Computed values

Compound; Space group; Case; Method; Calculated band-gap energy [eV]
ordered NbS0.25Se1.75; P3m1; -; rev-vdW-DF2; 0.00
CuAu-ordered Ga0.5Al0.5N; -; +2% biaxial strain in the (001) plane, other dimensions held; GW (G0W0 from PBE); 3.67